Relaxed structures from a DFT study of interstitial In near the interface of amorphous HfO2 on amorphous In3GaZn2O8

They can include metastable forms and reference structures, such as a clean host or a free molecule. Learned potentials proposed many of the starting structures, and made any amorphous part.

A periodic cell (Ga10Hf40In31O160Zn20, charge +3), relaxed in r2SCAN:
261
Lattice="11 0 0 0 11 0 0 0 26.6804" pbc="T T T"
O 7.928 0.956 0.017
In 1.745 9.228 0.193
O 4.358 5.718 0.339
O 5.042 0.069 0.501
O 3.466 8.237 0.741
Ga 0.877 4.046 0.778
In 9.675 1.824 0.945
Zn 5.068 1.932 1.034
O 10.573 5.402 0.961
O 0.428 7.808 1.163
O 7.007 5.322 1.436
Zn 6.942 7.406 1.416
O 7.46 9.633 1.452
O 8.886 7.337 1.689
In 1.971 0.964 1.802
In 9.627 9.409 1.779
O 0.703 10.266 1.843
In 4.892 9.493 1.858
Zn 7.23 0.483 2.043
O 0.598 2.572 1.967
O 1.956 4.992 2.063
In 3.688 6.498 2.116
In 8.887 5.24 2.32
O 3.573 2.211 2.372
Zn 5.905 4.138 2.432
Ga 0.745 6.423 2.395
O 9.241 0.422 2.503
O 6.41 2.302 2.493
O 9.134 3.196 2.789
O 5.421 7.629 2.794
O 3.162 10.453 2.852
Zn 3.032 3.797 3.335
O 2.133 7.292 3.318
O 5.823 10.749 3.385
O 4.602 5.021 3.499
In 1.567 9.242 3.51
Zn 4.3 0.901 3.712
O 10.553 5.861 3.701
Zn 7.714 2.37 3.945
O 10.303 9.098 3.905
In 10.956 3.435 3.983
O 7.913 5.644 4.257
In 9.993 0.155 4.505
O 0.623 1.4 4.503
In 5.848 6.563 4.633
In 9.272 7.366 4.585
O 8.03 0.671 5.004
O 1.897 3.81 4.955
O 7.363 8.117 5.023
In 6.598 9.981 5.117
O 3.767 1.516 5.413
O 1.969 9.294 5.531
O 7.039 3.081 5.666
O 9.799 3.73 5.682
O 3.939 6.894 5.689
Ga 8.068 4.635 5.859
In 1.851 1.835 6.133
In 2.652 5.333 6.234
O 4.762 9.782 6.22
Ga 3.46 8.507 6.347
O 6.295 5.478 6.365
O 9.884 7.943 6.635
O 10.38 10.773 6.621
Zn 5.456 3.576 6.849
Ga 4.274 0.455 6.864
In 7.591 1.456 6.977
In 0.71 9.106 7.105
Zn 8.935 9.564 7.216
O 7.232 10.328 7.161
O 1.002 5.646 7.414
O 5.567 1.585 7.493
O 3.751 4.162 7.51
O 8.753 5.266 7.515
O 2.678 0.418 7.747
In 10.577 4.068 7.669
O 0.844 2.353 7.922
Ga 9.088 6.963 8.034
O 2.571 8.258 8
O 9.033 2.35 8.123
Zn 6.263 6.103 8.149
In 10.434 0.744 8.571
O 7.468 7.574 8.709
O 6.294 4.091 8.808
Zn 1.46 6.665 9.041
O 0.606 9.94 9.006
In 6.902 9.731 9.184
O 9.109 9.82 9.24
O 10.428 7.035 9.279
Zn 2.157 1.966 9.367
Zn 5.418 1.321 9.49
In 4.299 4.462 9.585
In 2.716 9.839 9.576
O 4.854 10.366 9.594
O 7.26 0.888 9.664
In 8.047 3.545 9.703
O 10.082 4.299 9.795
O 5.215 6.478 9.811
O 3.992 2.448 9.915
O 2.638 5.636 10.229
Ga 10.511 8.834 10.244
O 10.324 1.157 10.56
O 2.296 0.502 10.743
O 1.354 8.014 10.659
Ga 9.813 5.966 10.826
In 6.97 7.087 11.013
O 8.013 5.317 11.148
O 1.609 2.975 11.155
In 3.73 7.161 11.212
O 6.614 9.117 11.194
In 8.43 0.684 11.336
O 9.141 7.727 11.289
In 10.575 3.044 11.617
O 3.511 9.157 11.609
O 8.417 2.775 11.672
Ga 5.114 10.128 11.665
Zn 0.759 0.409 11.886
In 3.552 1.937 11.965
O 10.79 9.701 12.015
O 4.041 4.095 12.077
In 2.005 4.774 12.127
O 5.439 0.912 12.208
O 10.851 5.25 12.185
O 5.404 6.763 12.551
In 1.334 8.357 12.772
Zn 8.021 4.26 12.911
O 2.592 6.6 13.132
In 9.13 8.811 13.11
O 8.058 10.699 13.054
O 10.751 1.528 13.152
Ga 4.966 5.103 13.284
O 2.552 0.983 13.544
O 5.185 9.867 13.673
O 6.374 4.079 13.79
O 10.701 7.514 13.837
O 1.192 3.923 13.95
O 7.721 7.673 14.028
Zn 5.875 8.055 14.018
Hf 6.334 0.444 14.278
O 9.194 4.574 14.396
Hf 10.954 5.6 14.395
Zn 3.347 10.378 14.361
Zn 9.758 0.712 14.73
Hf 1.149 2.028 14.717
O 2.232 8.764 14.652
O 4.297 5.314 15.004
O 5.16 1.939 15.089
O 8.05 0.427 15.418
Hf 3.129 7.02 15.378
O 0.469 10.94 15.357
Zn 8.264 6.737 15.577
O 10.407 2.42 15.682
O 4.894 7.995 15.679
Hf 5.799 3.908 15.785
O 1.469 5.933 15.819
O 2.44 2.392 16.224
O 9.976 5.965 16.244
O 5.809 10.767 16.174
O 3.08 10.731 16.291
O 7.461 2.805 16.371
Hf 9.227 3.875 16.439
O 6.94 5.457 16.379
Hf 1.333 9.745 16.691
Hf 4.312 1.211 16.863
O 7.635 7.963 17.042
Hf 5.807 8.951 17.223
O 4.64 3.419 17.349
O 2.494 7.849 17.274
Hf 7.784 0.939 17.351
O 10.79 8.297 17.372
O 0.126 4.131 17.584
Hf 0.634 6.424 17.662
O 9.482 10.702 17.663
Hf 2.008 3.333 17.917
O 8.614 4.664 18.22
O 5.931 1.287 18.313
O 9.224 2.1 18.256
Hf 9.036 8.824 18.34
Hf 7.064 6.035 18.356
O 5.296 7.399 18.428
O 4.482 9.925 18.531
O 7.22 10.048 18.523
O 1.279 10.683 18.476
O 3.347 1.89 18.676
O 2.179 5.203 18.709
O 0.876 2.154 19.125
Hf 10.474 0.579 19.241
Hf 5.232 3.009 19.44
Hf 10.046 3.696 19.437
O 5.977 4.826 19.36
Hf 3.595 8.166 19.374
O 10.673 5.888 19.504
O 8.335 7.204 19.492
O 1.483 7.732 19.734
O 10.009 9.494 20.001
Hf 2.498 0.678 20.092
Hf 5.902 10.719 20.05
O 6.819 2.427 20.503
Hf 1.53 5.791 20.639
O 4.512 1.052 20.726
O 9.81 1.961 20.715
O 8.717 4.517 20.749
O 3.622 6.597 20.657
O 2.714 9.714 20.741
O 5.085 9.049 20.912
O 0.632 0.197 21.006
O 0.49 4.005 21.035
O 4.281 3.698 21.133
Hf 9.297 6.365 21.137
Hf 0.701 9.081 21.192
O 7.336 10.67 21.4
O 2.3 1.933 21.716
O 0.108 6.986 21.887
Hf 7.497 3.465 21.985
Hf 0.318 2.156 22.067
O 8.027 7.62 22.101
Hf 4.414 5.499 22.196
O 6.429 5.194 22.396
O 2.273 5.631 22.533
Hf 4.154 2.163 22.635
Hf 3.904 9.132 22.584
Hf 8.202 9.532 22.674
O 1.96 8.565 22.83
O 10.215 9.411 22.797
O 4.21 0.031 23.107
O 8.889 5.386 23.111
O 6.197 2.358 23.268
O 8.895 2.614 23.3
O 4.791 7.367 23.285
O 4.051 4.069 23.616
O 0.613 0.672 23.711
O 0.445 3.257 23.814
Hf 7.29 6.573 23.805
Hf 1.363 6.854 23.811
O 7.282 8.629 24.289
O 8.617 10.913 24.292
O 3.229 1.854 24.549
Hf 9.74 4.205 24.55
Hf 7.52 1.724 24.695
Hf 10.522 10.255 24.674
O 6.16 0.174 24.926
O 10.955 5.903 24.928
O 3.74 9.199 24.876
O 5.785 5.809 25.012
O 2.811 6.293 25.067
Hf 4.152 0.128 25.225
Hf 1.186 1.91 25.233
O 0.584 8.486 25.234
O 8.092 3.499 25.544
O 8.426 6.274 25.542
Hf 3.876 4.302 25.584
Hf 4.493 7.368 25.569
Hf 7.317 9.862 26.044
O 10.85 0.591 26.185
O 10.647 3.147 26.226
O 9.322 9.131 26.23
O 5.355 3.148 26.286
O 2.22 3.461 26.334
Zn 6.792 4.701 26.302
O 2.384 0.285 26.445
Hf 10.071 7.106 26.358
O 6.008 8.325 26.6

A periodic cell (Ga10Hf40In31O160Zn20, net moment 1 μB), relaxed in r2SCAN:
261
Lattice="11 0 0 0 11 0 0 0 26.6804" pbc="T T T"
In 1.712 9.29 0.204
O 4.338 5.791 0.306
O 5.029 0.038 0.516
Ga 0.825 4.092 0.718
O 3.465 8.329 0.728
In 9.594 1.853 0.929
O 10.501 5.428 0.893
O 0.39 7.831 1.047
Zn 5.046 1.9 1.12
O 7.007 5.351 1.398
Zn 6.883 7.449 1.429
O 8.844 7.383 1.544
O 7.367 9.708 1.482
In 9.594 9.431 1.768
O 0.589 2.617 1.895
O 1.938 5.104 1.911
O 0.706 10.232 1.861
In 1.898 0.972 2.002
In 4.808 9.607 2.038
In 3.661 6.571 2.082
In 8.874 5.288 2.334
Ga 0.669 6.473 2.271
Zn 7.194 0.441 2.355
Zn 5.929 4.162 2.427
O 9.219 0.431 2.464
O 3.568 2.198 2.476
O 6.46 2.326 2.463
O 9.142 3.219 2.72
O 5.366 7.685 2.727
O 3.1 10.494 3.066
Zn 3.021 3.89 3.226
O 2.044 7.352 3.255
O 4.598 5.078 3.41
O 10.517 6.013 3.644
O 5.697 10.839 3.611
In 1.481 9.29 3.679
O 10.24 9.113 3.871
Zn 7.74 2.493 3.953
In 10.981 3.246 3.951
Zn 4.16 0.992 4.06
O 7.876 5.651 4.216
O 0.71 1.198 4.276
In 9.907 0.13 4.527
In 9.161 7.431 4.635
O 1.777 4.225 4.684
In 5.702 6.625 4.674
O 7.22 8.155 4.818
O 7.975 0.73 4.916
In 6.597 9.995 5.334
In 1.537 6.346 5.388
O 3.78 7.066 5.493
O 3.341 1.758 5.627
O 9.779 3.658 5.58
O 7.048 3.135 5.685
Ga 8.09 4.694 5.835
O 1.895 9.492 5.77
In 1.639 0.654 6.226
O 6.371 5.585 6.376
O 4.761 9.752 6.434
Ga 3.388 8.489 6.538
O 10.624 10.913 6.542
In 2.528 3.562 6.574
O 9.803 7.853 6.571
In 7.623 1.452 6.926
Zn 0.303 8.993 6.92
Zn 5.609 3.618 6.958
O 7.546 10.363 7.205
O 1.176 5.164 7.329
O 5.594 1.599 7.495
O 8.833 5.196 7.492
Ga 4.52 0.13 7.636
In 10.532 3.835 7.631
O 4.012 4.407 7.615
O 1.152 2.323 7.692
O 2.738 0.154 8.026
Ga 9.151 6.93 7.98
O 9.167 2.218 8.052
Zn 6.265 6.065 8.186
O 2.817 8.025 8.251
In 10.13 0.34 8.557
Zn 1.593 6.483 8.739
O 7.563 7.472 8.795
O 0.428 9.609 8.823
O 6.384 4.041 8.893
In 7.096 9.589 9.062
O 10.526 6.883 9.251
Zn 2.096 1.795 9.366
O 5.12 10.452 9.355
In 2.468 9.645 9.601
O 7.446 1.187 9.744
Zn 5.621 1.461 9.656
In 4.366 4.397 9.694
In 8.102 3.322 9.767
O 10.11 4.15 9.8
O 9.053 9.926 9.81
O 3.99 2.352 9.885
O 5.269 6.392 9.856
O 2.624 5.604 10.221
Ga 10.527 8.662 10.268
O 10.494 1.138 10.452
O 2.29 0.374 10.771
Ga 9.854 5.822 10.767
O 1.36 8.033 10.792
In 7.018 6.992 11.007
In 3.723 7.16 11.105
O 6.643 9.042 11.118
O 1.687 2.914 11.181
O 8.053 5.202 11.178
In 8.622 0.517 11.324
O 9.215 7.577 11.305
O 3.64 9.154 11.453
In 10.65 2.961 11.596
Ga 5.213 10.086 11.601
O 8.557 2.641 11.811
Zn 0.748 0.303 11.866
In 3.53 1.856 11.929
O 5.454 0.871 12.144
O 4.082 4.05 12.055
In 2.036 4.755 12.109
O 10.752 9.648 12.11
O 10.894 5.188 12.192
O 5.377 6.745 12.534
Zn 8.076 4.169 12.913
In 1.285 8.308 12.857
In 9.095 8.725 13.089
O 8.026 10.622 13.058
O 10.818 1.437 13.158
O 2.58 6.566 13.193
Ga 4.998 5.079 13.251
O 2.628 0.953 13.588
O 5.211 9.837 13.645
O 6.408 4.072 13.788
O 10.672 7.446 13.905
O 1.244 3.87 13.953
O 7.699 7.595 14.024
Zn 5.86 8.012 13.986
Hf 6.37 0.408 14.232
O 9.215 4.54 14.428
Hf 10.983 5.532 14.39
Zn 3.392 10.33 14.356
Zn 9.794 0.67 14.721
Hf 1.191 1.982 14.7
O 2.247 8.741 14.681
O 4.317 5.269 14.983
O 5.201 1.917 15.076
O 8.073 0.439 15.401
Hf 3.14 6.955 15.35
O 0.492 10.899 15.382
Zn 8.297 6.686 15.565
O 10.447 2.386 15.677
O 4.89 7.965 15.664
Hf 5.821 3.886 15.766
O 1.496 5.87 15.837
O 2.466 2.359 16.225
O 5.842 10.744 16.152
O 10.003 5.929 16.26
O 3.115 10.704 16.292
O 7.48 2.796 16.378
Hf 9.264 3.832 16.443
O 6.931 5.451 16.374
Hf 1.371 9.709 16.691
Hf 4.334 1.199 16.841
O 7.649 7.948 17.015
Hf 5.815 8.925 17.195
Hf 7.791 0.92 17.332
O 4.651 3.401 17.332
O 2.5 7.812 17.273
O 10.801 8.281 17.366
O 0.141 4.099 17.592
Hf 0.646 6.407 17.657
O 9.484 10.69 17.65
Hf 2.025 3.314 17.907
O 9.242 2.086 18.237
O 8.623 4.646 18.207
O 5.939 1.271 18.303
Hf 7.076 6.017 18.339
Hf 9.041 8.809 18.319
O 5.311 7.387 18.421
O 4.493 9.9 18.507
O 7.223 10.026 18.502
O 1.29 10.663 18.472
O 3.362 1.875 18.665
O 2.189 5.179 18.713
O 0.9 2.131 19.116
Hf 10.486 0.566 19.227
O 5.97 4.819 19.328
Hf 5.233 3.002 19.438
Hf 10.05 3.686 19.436
Hf 3.607 8.151 19.373
O 10.68 5.878 19.49
O 8.345 7.195 19.469
O 1.493 7.724 19.728
O 10.009 9.49 19.981
Hf 5.893 10.705 20.021
Hf 2.498 0.68 20.088
O 6.832 2.457 20.481
Hf 1.526 5.786 20.636
O 3.625 6.58 20.649
O 4.519 1.05 20.715
O 9.826 1.947 20.693
O 8.713 4.517 20.721
O 2.721 9.716 20.722
O 5.083 9.044 20.9
O 0.634 0.187 20.998
O 0.486 4.001 21.026
O 4.281 3.704 21.129
Hf 9.288 6.364 21.136
Hf 0.702 9.081 21.181
O 7.339 10.684 21.345
O 2.292 1.937 21.701
O 0.097 6.993 21.864
Hf 7.475 3.506 21.98
Hf 0.309 2.153 22.079
O 8.017 7.633 22.061
Hf 4.388 5.506 22.222
O 6.401 5.227 22.358
O 2.248 5.649 22.53
Hf 4.143 2.161 22.644
Hf 3.903 9.152 22.587
Hf 8.207 9.548 22.63
O 1.963 8.573 22.803
O 10.22 9.415 22.767
O 4.195 0.046 23.1
O 8.843 5.396 23.064
O 6.179 2.376 23.228
O 8.894 2.64 23.247
O 4.808 7.392 23.265
O 4.024 4.062 23.618
O 0.601 0.694 23.705
O 0.426 3.27 23.799
Hf 7.232 6.624 23.784
Hf 1.339 6.886 23.821
O 7.271 8.687 24.227
O 8.609 10.957 24.193
O 3.199 1.843 24.533
Hf 9.714 4.226 24.519
Hf 7.521 1.72 24.654
Hf 10.486 10.28 24.662
O 6.117 0.214 24.913
O 10.91 5.932 24.888
O 3.717 9.224 24.85
O 5.735 5.8 24.972
O 2.792 6.336 25.037
O 0.555 8.532 25.191
Hf 4.114 0.145 25.26
Hf 1.169 1.911 25.261
O 8.03 3.533 25.459
O 8.376 6.293 25.463
Hf 3.862 4.346 25.592
Hf 4.484 7.414 25.591
Hf 7.256 9.926 26.075
O 10.828 0.589 26.172
O 10.587 3.15 26.186
O 9.259 9.189 26.188
O 2.164 3.529 26.256
Zn 6.757 4.712 26.289
Hf 9.989 7.158 26.313
O 5.269 3.173 26.368
O 2.373 0.356 26.497
O 6.062 8.296 26.503
O 7.933 0.978 26.588

A periodic cell (Ga10Hf40In31O160Zn20, charge +2, net moment 1 μB), relaxed in r2SCAN:
261
Lattice="11 0 0 0 11 0 0 0 26.6804" pbc="T T T"
In 1.729 9.268 0.167
O 4.356 5.775 0.317
O 5.026 0.035 0.525
Ga 0.846 4.091 0.744
O 3.455 8.314 0.774
In 9.594 1.86 0.913
O 10.516 5.427 0.995
Zn 5.069 1.901 1.093
O 0.429 7.817 1.065
O 7.013 5.374 1.418
Zn 6.904 7.462 1.468
O 7.376 9.681 1.505
O 8.88 7.377 1.659
In 9.589 9.461 1.761
O 0.698 10.233 1.827
In 1.932 0.952 1.912
O 0.63 2.611 1.927
O 1.955 5.128 1.938
In 4.814 9.595 2.025
In 3.66 6.573 2.074
Zn 7.185 0.469 2.258
Ga 0.659 6.478 2.295
O 6.463 2.357 2.449
Zn 5.908 4.183 2.401
In 8.872 5.268 2.354
O 9.213 0.458 2.472
O 3.587 2.166 2.451
O 9.155 3.216 2.738
O 5.349 7.682 2.783
O 3.09 10.486 3.054
Zn 3.043 3.853 3.154
O 4.583 5.079 3.424
O 2.028 7.349 3.359
In 1.447 9.332 3.64
O 5.702 10.857 3.569
O 10.69 6.091 3.843
Zn 7.714 2.477 3.943
In 10.989 3.162 3.946
O 10.222 9.137 3.873
Zn 4.143 0.964 4.041
O 7.948 5.671 4.22
O 0.69 1.131 4.301
In 9.86 0.126 4.538
O 1.817 4.125 4.644
In 9.129 7.467 4.607
In 5.637 6.623 4.698
O 7.948 0.739 4.925
O 7.181 8.135 4.902
In 1.589 6.195 5.199
In 6.565 10.011 5.295
O 3.634 6.986 5.548
O 3.327 1.684 5.633
O 9.828 3.663 5.569
O 7.08 3.148 5.68
Ga 8.119 4.693 5.817
O 1.78 9.367 5.754
In 1.591 0.633 6.23
O 4.669 9.773 6.305
O 6.359 5.588 6.351
In 2.576 3.528 6.545
O 9.979 7.722 6.505
Ga 3.335 8.496 6.525
O 10.574 10.941 6.569
In 7.606 1.45 6.944
Zn 5.628 3.634 6.955
Zn 0.234 9.061 7.002
O 1.179 5.331 7.123
O 7.511 10.352 7.166
O 5.572 1.618 7.433
Ga 4.474 0.161 7.532
O 8.838 5.204 7.468
In 10.55 3.877 7.605
O 4.008 4.411 7.602
O 1.165 2.403 7.681
Ga 9.182 6.938 7.947
O 2.694 0.161 7.985
O 9.169 2.242 8.027
Zn 6.296 6.068 8.177
O 2.764 8.054 8.222
In 10.094 0.374 8.592
Zn 1.585 6.504 8.722
O 7.59 7.485 8.739
O 6.396 4.068 8.859
O 0.416 9.661 8.858
In 7.058 9.584 9.028
O 10.542 6.896 9.231
O 5.076 10.428 9.201
Zn 2.08 1.827 9.373
In 2.495 9.666 9.598
O 7.426 1.204 9.695
Zn 5.578 1.372 9.654
In 8.104 3.337 9.747
In 4.382 4.398 9.688
O 10.126 4.165 9.763
O 5.274 6.403 9.84
O 9.017 9.939 9.792
O 3.991 2.352 9.861
O 2.621 5.606 10.173
Ga 10.523 8.687 10.281
O 10.464 1.153 10.47
Ga 9.857 5.833 10.748
O 2.274 0.389 10.754
O 1.369 8.049 10.778
In 7.019 7 11.003
O 8.058 5.21 11.148
In 3.719 7.152 11.109
O 6.614 9.046 11.068
O 1.677 2.921 11.155
In 8.572 0.532 11.313
O 9.21 7.589 11.286
O 3.653 9.156 11.432
In 10.64 2.972 11.61
Ga 5.225 10.044 11.714
O 8.539 2.656 11.782
Zn 0.739 0.315 11.869
In 3.53 1.858 11.913
O 4.083 4.064 12.02
O 5.448 0.856 12.104
In 2.03 4.762 12.081
O 10.75 9.651 12.097
O 10.886 5.185 12.169
O 5.391 6.752 12.525
In 1.291 8.306 12.847
Zn 8.069 4.182 12.903
O 7.993 10.609 13.031
O 2.603 6.57 13.143
In 9.102 8.731 13.09
O 10.816 1.449 13.162
Ga 4.99 5.083 13.241
O 2.633 0.96 13.572
O 5.218 9.83 13.673
O 6.4 4.07 13.768
O 1.249 3.878 13.926
O 10.676 7.441 13.883
O 7.709 7.593 14.016
Zn 5.867 7.984 14.019
Hf 6.387 0.413 14.264
O 9.216 4.529 14.415
Hf 10.977 5.527 14.383
Zn 3.38 10.344 14.374
Hf 1.207 1.996 14.699
O 2.258 8.736 14.663
Zn 9.82 0.684 14.752
O 4.319 5.278 14.972
O 5.2 1.913 15.068
O 8.095 0.42 15.397
Hf 3.141 6.963 15.356
O 0.517 10.908 15.381
Zn 8.298 6.695 15.572
O 10.468 2.403 15.682
O 4.892 7.966 15.679
Hf 5.828 3.888 15.756
O 1.492 5.875 15.823
O 2.477 2.371 16.227
O 5.86 10.751 16.165
O 10.001 5.925 16.252
O 3.124 10.703 16.303
O 7.485 2.782 16.36
Hf 9.26 3.834 16.445
O 6.943 5.444 16.374
Hf 1.373 9.712 16.706
Hf 4.339 1.208 16.848
O 7.649 7.947 17.022
Hf 5.817 8.927 17.214
Hf 7.795 0.914 17.337
O 4.679 3.397 17.331
O 2.498 7.812 17.268
O 10.803 8.278 17.369
O 0.135 4.107 17.601
Hf 0.644 6.403 17.654
O 9.49 10.687 17.656
Hf 2.013 3.314 17.914
O 9.238 2.084 18.244
O 8.619 4.642 18.217
O 5.944 1.269 18.31
Hf 7.073 6.015 18.346
Hf 9.045 8.807 18.328
O 5.311 7.385 18.429
O 4.495 9.901 18.523
O 7.229 10.027 18.515
O 1.293 10.664 18.482
O 3.364 1.884 18.671
O 2.188 5.179 18.716
O 0.894 2.131 19.125
Hf 10.483 0.565 19.237
Hf 5.237 3.001 19.438
Hf 10.045 3.688 19.444
O 5.979 4.817 19.351
Hf 3.611 8.152 19.385
O 10.679 5.882 19.5
O 8.339 7.194 19.478
O 1.498 7.727 19.739
O 10.015 9.486 19.989
Hf 5.898 10.709 20.034
Hf 2.501 0.678 20.091
O 6.829 2.434 20.491
Hf 1.528 5.788 20.64
O 4.516 1.046 20.726
O 9.82 1.95 20.707
O 8.719 4.517 20.748
O 3.627 6.58 20.66
O 2.72 9.714 20.741
O 5.082 9.043 20.913
O 0.635 0.191 21.007
O 0.489 3.999 21.034
O 4.293 3.699 21.14
Hf 9.289 6.37 21.138
Hf 0.702 9.08 21.191
O 7.334 10.681 21.372
O 2.296 1.938 21.708
O 0.098 6.993 21.88
Hf 7.471 3.487 21.979
Hf 0.316 2.156 22.073
O 8.014 7.634 22.08
Hf 4.4 5.5 22.217
O 6.415 5.22 22.379
O 2.255 5.643 22.539
Hf 4.143 2.161 22.644
Hf 3.897 9.145 22.589
Hf 8.196 9.546 22.655
O 1.958 8.566 22.826
O 10.209 9.427 22.782
O 4.191 0.037 23.117
O 8.868 5.413 23.098
O 6.178 2.371 23.254
O 8.874 2.643 23.28
O 4.8 7.391 23.29
O 4.029 4.064 23.623
O 0.609 0.69 23.715
O 0.419 3.267 23.815
Hf 7.255 6.61 23.794
Hf 1.342 6.869 23.824
O 8.598 10.949 24.241
O 7.274 8.667 24.266
O 3.203 1.852 24.547
Hf 9.711 4.227 24.537
Hf 7.508 1.726 24.68
Hf 10.487 10.29 24.663
O 6.118 0.199 24.927
O 10.93 5.922 24.946
O 3.698 9.217 24.89
O 5.755 5.799 24.984
O 2.797 6.329 25.06
O 0.538 8.526 25.204
Hf 4.117 0.142 25.252
Hf 1.171 1.928 25.254
O 8.063 3.511 25.526
O 8.392 6.281 25.513
Hf 3.874 4.334 25.592
Hf 4.495 7.398 25.581
Hf 7.252 9.904 26.078
O 10.816 0.619 26.176
O 10.613 3.182 26.225
O 9.265 9.173 26.228
O 2.191 3.512 26.299
Zn 6.782 4.728 26.3
Hf 10.007 7.157 26.337
O 5.303 3.172 26.355
O 2.368 0.34 26.49
O 7.902 0.961 26.643
O 6.042 8.296 26.556
